1. Ga4 Ge1 Sb2 Se1 [I-4], temperature: 600, bands: hse06, carriers: electrons, doping: 19: phonons at Γ and the response to a field (r2SCAN) static dielectric constant εs (AMSET input) 16.9, polar phonon effective energy ħω_eff 25 meV
2. K2 Te3 Zr1 [P21/c]: phonons at Γ and the response to a field (r2SCAN+rVV10) static dielectric constant εs (AMSET input) 18.8, polar phonon effective energy ħω_eff 14 meV
3. MgBe2Se3 [Cc]: phonons at Γ and the response to a field (r2SCAN+rVV10) static dielectric constant εs (AMSET input) 7.7, polar phonon effective energy ħω_eff 55 meV
4. chalcopyrite CuGaSe2 [I-42d], temperature: 300, bands: hse06, carriers: electrons, doping: 19: phonons at Γ and the response to a field (r2SCAN) static dielectric constant εs (AMSET input) 12.0, polar phonon effective energy ħω_eff 30 meV
5. Hf3Ni3Sb4 [I-43d]: phonons at Γ and the response to a field (r2SCAN) static dielectric constant εs (AMSET input) 43.8, polar phonon effective energy ħω_eff 20 meV
6. Cd2BeTe3 [Cc]: phonons at Γ and the response to a field (r2SCAN+rVV10) static dielectric constant εs (AMSET input) 10.2, polar phonon effective energy ħω_eff 22 meV
7. Cd4 Na1 P3 [R-3m]: phonons at Γ and the response to a field (r2SCAN+rVV10) static dielectric constant εs (AMSET input) 33.7, polar phonon effective energy ħω_eff 20 meV
8. Ge1 Sc2 Te4 [R-3m], temperature: 600, bands: hse06, carriers: holes, doping: 19: phonons at Γ and the response to a field (r2SCAN+rVV10) static dielectric constant εs (AMSET input) 60.8, polar phonon effective energy ħω_eff 20 meV